AuRu2Sc3 [Cmmm] by r2SCAN+rVV10 → heat of formation -0.75 eV atom⁻¹
AlSc2K3Sb3H3 [R3] by r2SCAN → heat of formation -0.55 eV atom⁻¹